boron nitride (BN) (F-43m), N-site Si by r2SCAN => shortest Si–B bond length, q = 0 1.78 angstrom, silicon displacement from the lattice site in the 0 charge state 0.04 angstrom, shortest Si–B bond length, q = -1 1.78 angstrom, silicon displacement from the lattice site in the -1 charge state 0.00 angstrom